Simulation summary

r²SCAN run on Zr2CN (R-3m, #166), substitutional B on the C site (B_C), 1 in 8 finished: density of states within about 0.4 eV of the Fermi level = 0.254 states/eV per atom
PBEsol run on MnPdGe (P-62m) finished: density of states within about 0.4 eV of the Fermi level = 0.403 states/eV per atom, spin polarisation near the Fermi level = -41.74 %, largest spin moment on one atom = 3.353 μB
r²SCAN run on FeNi4 (C2/m, #12) finished: density of states within about 0.4 eV of the Fermi level = 0.948 states/eV per atom, spin polarisation near the Fermi level = -69.90 %, largest spin moment on one atom = 3.134 μB
LDA run on C15b Laves phase MgCu4Sn, substitutional Bi on the Sn site (Bi_Sn), 1 in 4 finished: density of states within about 0.4 eV of the Fermi level = 0.212 states/eV per atom
PBE+D3(BJ) run on TaMo3S8 (P-6m2), Cl substituting for S (site 4 of 4), 1 in 24 (remark: doubtful) finished: density of states within about 0.4 eV of the Fermi level = 0.325 states/eV per atom
LDA run on AgCu2Sn (P21/m, #11) finished: density of states within about 0.4 eV of the Fermi level = 0.250 states/eV per atom
PBEsol run on RuTe2 (Pa-3, #205) finished: density of states within about 0.4 eV of the Fermi level = 0.606 states/eV per atom
PBEsol run on ordered InP0.5Sb0.5 (R3m, #160), substitutional Sn on the In site (Sn_In) (next to 1 P and 3 Sb), 12.5% Sn finished: density of states within about 0.4 eV of the Fermi level = 0.173 states/eV per atom
vdW-DF run on Sr2ZrRuO6 (I4/m), neutral Sr vacancy, 30-atom cell finished: density of states within about 0.4 eV of the Fermi level = 0.256 states/eV per atom, spin polarisation near the Fermi level = -24.34 %, net spin moment of the cell = 7.902 μB, largest spin moment on one atom = 1.668 μB
PBEsol run on Sr2Pt5Cd5 (Amm2), Ba substituting for Sr, 25% Ba finished: density of states within about 0.4 eV of the Fermi level = 0.409 states/eV per atom
vdW-DF-C09 run on Ta2Mo2S5Te3 (Cm, #8), substitutional Br on the S site (Br_S) (site 3 of 5), 1 in 10 (remark: doubtful) finished: density of states within about 0.4 eV of the Fermi level = 0.368 states/eV per atom
optB88-vdW run on RuCoNiGe6 (P3m1, #156) finished: density of states within about 0.4 eV of the Fermi level = 0.481 states/eV per atom